DFT results

Rh3Co2Ru3 (Pmm2, no. 25) was studied in r²SCAN, where its net magnetic moment μ equals 0.60 μ_B/atom.
Within r²SCAN, Cd2Pb2SeTe3 (Amm2) is found to have a me* of 0.28 m_e.
Within DFT-LDA, WSnS2Se2 (C2/m, no. 12) is found to have a D(E) averaged from about 0.2 eV below to about 0.2 eV above EF of 0.437 states/eV per atom.
Within GGA-PBEsol, Ga3Fe2Mn (Cmmm, no. 65) is found to have a net magnetic moment μ of 0.98 μ_B/atom.
Within PET-OMat-S (machine-learned potential), Ni6CuW (P4/mmm, no. 123) is found to have a ΔEf of -0.07 eV/atom.
Within GGA-PBEsol, Ba5V5O14 (P-3m1) (at 8 GPa) is found to have a calculated energy band gap of 0.00 eV.
PtZrSi (P-62m, no. 189) was studied in r²SCAN, where its ΔEf equals -1.18 eV/atom.
ordered ScRh2Sn0.5Ge0.5 (P4/nmm, no. 129) was studied in DFT-LDA (remark: doubtful: it includes the strain energy of another functional's geometry), where its ΔEf equals -0.92 eV/atom.